crystal; symmetry; method; remark; E_form [eV atom⁻¹]
orthorhombic Al2Ga3Sb3Se3; #25; GGA-PBEsol; -; -0.30
rhombohedral YNi4GaAl2; #166; MACE-MPA-0 (machine-learned potential); -; -0.52
orthorhombic Sc3SiSe2; #71; r2SCAN+D3(BJ)-ATM; -; -1.59
triclinic Zn4In4GaGe3; #1; HSE06; -; 0.13
tetragonal YGa5Al; #123; GGA-PBEsol; -; -0.27
β-Y2Si2O7; -; GGA-PBEsol; -; -3.34
triclinic Au2GeBi2; #2; r²SCAN; doubtful: it includes the strain energy of another functional's geometry; 0.11
rhombohedral CsK3Ta3BiO12; #166; r²SCAN; -; -2.45
orthorhombic SnSi3CGe3; #38; HSE06; doubtful: it includes the strain energy of another functional's geometry; 0.48
monoclinic Ni8Au3; #12; PET-OMat-S (machine-learned potential); -; 0.09
Ag2CuSnSe4; I-42m; r²SCAN; -; -0.26
Ca6PdSb2; P-62m; LDA; doubtful: it includes the strain energy of another functional's geometry; -0.77
IrCo9; P-6m2; LDA; doubtful: it includes the strain energy of another functional's geometry; 0.06
paolovite (Pd2Sn); -; WC; doubtful: it includes the strain energy of another functional's geometry; -0.53
monoclinic MgLa2Co2; #12; PET-OMat-S (machine-learned potential); -; -0.06
trigonal SnTiPtSe6; #149; rev-vdW-DF2; -; -0.55